GLLB-SC run on SSeTeZn₃ [P3m1, No. 156], biaxially strained by +0.75% in the (0001) plane finished: calculated energy gap = 0.87 eV
PBEsol0 run on EuLaO₃ [P3m1, No. 156] finished: largest on-site spin moment = 5.923 μ_B
PBE+U run on AgV3F10 [Fdd2] finished: cell parameter a = 13.24 Å, b-axis length = 16.11 Å, c lattice constant = 7.757 Å
PET-OMat-S (machine-learned potential) run on Ga2AlAs3 [Cm], Cm order with 44% unlike pairs finished: E_form = -0.38 eV/atom
r²SCAN+D3(BJ) run on ordered SnS₀.₆Se₁.₄ [P3m1, No. 156], biaxially strained by +1.5% in the (0001) plane finished: atomic volume = 25.7 Å3/atom
HSE06@PBE run on ordered LiGa₀.₅Al₀.₅O₂ [C2/m, No. 12], ε_biax = +3% in the (001) plane, all other strains zero finished: calculated minimum direct energy gap = 5.981 eV
WC run on Hf₂LaNaO₆ [P4/mmm, No. 123] (remark: doubtful) finished: hole conductivity effective mass (directional harmonic mean) = 1.637 m_0
GW (G₀W₀@PBEsol) run on 4H-carborundum [P6₃mc, No. 186], pressure: 15 GPa finished: calculated energy gap = 3.11 eV [observed: SiC (4H, P63mc) at ambient pressure: band gap 3.23 eV (approximate)]